DFT results

- Hf5Al3N (P63/mcm), (11-22) surface: r²SCAN E_vac − E_F 3.76 eV
- YRhSi2 (Cmcm), (110) surface: r2SCAN+rVV10 E_vac − E_F 3.47 eV